First-principles data

According to LDA on r²SCAN+rVV10 geometries, the 6-cation-layer rutile (P42/mnm) TiO₂(100) slab in vacuum (2×2 periodicity, 3 × (oxygen exchanged for NH) on each of the two faces per 54 Å² cell) (remark: not checked against measurements; these methods wrongly put other TiO2 phases below rutile) has an energy relative to the bulk rutile (P42/mnm) phase and free NH3 and H2O at 0 K of 549.6 meV per cation.